We ran r²SCAN+rVV10 on one Ne atom in ZrO2 with an amorphous structure (at one cell's bottleneck, in a ring of 4 Zr and 4 O atoms, centred 1.53 Å from the nearest atom of the undisturbed glass, closest contact Ne to O 2.11 Å, at the transition state) (remark: a learned potential made the glass) and found that its highest harmonic frequency of the guest (host atoms fixed) is 500 1/cm and its 2nd highest harmonic frequency of the guest (host atoms fixed) is 260 1/cm.

When a native nickel interstitial in orthorhombic Al3Ni in Pnma is calculated with DFT (r2SCAN) (remark: not checked against measurements), the activation volume for migration along the a axis is 2.5 Å³, the Vineyard attempt frequency along a is 16 THz and the magnitude of the unstable-mode frequency at the saddle point along the a direction is 2.9 THz.

When the reaction O-H* + HfCp(NMe2)3 → O-Hf(C5H5)(NMe2)2* + HNMe2 (HfCp(NMe2)3 = (cyclopentadienyl)tris(dimethylamido)hafnium) at a full inhibitor layer of butylphosphonic acid (bound by BuPO3H2 + OH* → PC4H10O3* + H2O; 3.4 per nm²), less one molecule per cell, on amorphous SiO2 with 4.1 OH per nm² (1.45 nm² cell, gas at 10 Pa) is calculated with transition-state theory on ωB97M-V//r²SCAN+rVV10 (remark: not checked against measurements; a spectator ligand has slipped on or left its metal; one patch of a glass that a learned potential made; the slab has a lower form; with estimated vibrations), the log10(r_net / s⁻¹) per site at 150 °C, competing reactions neglected is -6.2, the log10(r_net / s⁻¹) per site at 250 °C, competing reactions neglected is -6.0 and the log10(r_net / s⁻¹) per site at 350 °C, competing reactions neglected is -5.8.

We ran r²SCAN-D4//ωB97X-D3(BJ) on the Ni(dmap)2 + H → Ni(CH3N(CH3)CH2CH(CH2)O)(dmap) + H2 abstraction channel in the gas phase (dmap: 1-dimethylamino-2-propoxide) (remark: the same calculation in ωB97M-V missed its lab check on transition metals' reaction enthalpies) and found that its molar reaction enthalpy ΔrH at T = 298 K is -21.5 kJ mol⁻¹.

When the isolated neutral Na–Ca diatomic system (lowest electronic state found, relative to the separate atoms) is calculated with scalar-relativistic MP2 (remark: not checked against measurements), the interaction energy at a separation of 0.4 Å is 1039.1 eV, the interaction energy at a separation of 0.45 Å is 763.8 eV, the interaction energy at a separation of 0.5 Å is 559.1 eV, the interaction energy at a separation of 0.6 Å is 316.1 eV, the interaction energy at a separation of 0.7 Å is 193.6 eV and the interaction energy at a separation of 0.8 Å is 127.4 eV.

When the reaction Cu(hfac)(vtms)* → Cu(vtms)* + hfac* on Cu(111) (hfac: hexafluoroacetylacetonate, vtms: vinyltrimethylsilane, SiC5H12) is calculated with harmonic transition-state theory on r²SCAN+rVV10//rev-vdW-DF2 (remark: the same calculation in rev-vdW-DF2 missed its lab check on barriers; a lower minimum than the products' lies just after the saddle), the 300 °C reverse rate constant per site at unit coverages, log10(k/s⁻¹) is 12.8.

When the elementary step N(CH3)2* + * → CH3NCH2* + H* on Mo3Si(110) with Si termination is calculated with harmonic transition-state theory on RPBE//rev-vdW-DF2, the log10 of the forward rate constant in s⁻¹ at 200 °C is 2.8, the log10 of the forward rate constant in s⁻¹ at 300 °C is 4.5, the log10 of the forward rate constant in s⁻¹ at 400 °C is 5.8 and the 300 °C reverse rate constant per site at unit coverages, log10(k/s⁻¹) is 9.0.

We ran DFT (PBEsol) on α-PbO2-type TiO2 with 1 Be for Ti and 1 W for Ti in 8 formula units (lowest arrangement found, stress-free) (remark: the same calculation in r2SCAN+rVV10 missed its lab check; the rutile cell is partly reconstructed; the α-PbO2-type cell is partly reconstructed; these methods wrongly put other TiO2 phases below rutile; the α-PbO2-type cell's phonons weren't tested) and found that its relative energy (rutile = 0) is -17.6 meV per formula unit.

When SiCH3 on the silicon-terminated IrSi(011) surface, Miller index referred to axes b < a < c is calculated with optB88-vdW//rev-vdW-DF2 (remark: the same calculation in rev-vdW-DF2 missed its lab check), the E_form (ref. CH4(g), SiH4(g), H2(g)) is -0.75 eV.

When a Zn atom (bonded to 5 O; 2.47 Å from the defect) at interstitial H (charge -1; as a hydroxyl; nearest metals Zn at 2.5 Å, Ga at 2.5 Å, In at 2.8 Å, Zn at 2.8 Å and In at 3.0 Å) in amorphous InGaZnO_x (In/Ga/Zn molar ratio 2/2/1) is calculated with DFT (r2SCAN) (remark: such values missed their lab check; a learned potential made the glass; metals trap two of the electrons, and in HSE06 such forms are almost never as stable as charge +1), the ⁶⁷Zn NQCC (C_Q) is 11.0 MHz and the EFG asymmetry parameter η is 0.20.

When a Si dangling bond (backed by two Ge and one Si) with added Br near the interface of HfO2/SiO2 on Si0.75Ge0.25(001) strained to Si (0.6 Å into the Si0.75Ge0.25 from interface 4, the lower (001) face of Si0.75Ge0.25 against SiO2) is calculated with HISS (remark: one site in one model; the site was built around H, so may be tight; a lower structure may be missing; not checked against measurements), the binding energy of Br relative to a free Br atom (positive if bound), charge state 0 before and after binding is 2.29 eV, the Eb vs. free Br atom (EF = EV of Si0.75Ge0.25, positive when bound) is 2.29 eV, the Br binding energy relative to the gas-phase atom (positive when bound, EF midway between the VBM and CBM of Si0.75Ge0.25) is 2.29 eV and the Br removal energy referenced to the free atom at EF = Ev + Eg of Si0.75Ge0.25 (positive if bound) is 1.92 eV.

We ran hybrid DFT (HSE06) on Al on La's site next to interstitial O in hexagonal La2O3 in P-3m1 (in its lowest form at each charge) (remark: not checked against measurements) and found that its formation enthalpy change ΔHf of the defect (q = -2, EF = E_VBM) at -1.5% hydrostatic volumetric strain is 50 meV, its formation enthalpy change ΔHf of the defect (q = -2, EF = E_VBM) at +1.5% hydrostatic volumetric strain is -81 meV, its change in defect formation energy at -2% biaxial strain in the (001) plane for charge state -2, with the Fermi level at the VBM is -284 meV, its change in defect formation energy at +2% biaxial strain in the (001) plane for charge state -2, with the Fermi level at the VBM is -59 meV, its change in defect formation energy at -1% strain under uniaxial stress along [100] for charge state -2, most favorable orientation, Fermi level at the VBM is -104 meV and its change in defect formation energy at +1% strain under uniaxial stress along [100] for charge state -2, most favorable orientation, Fermi level at the VBM is -64 meV.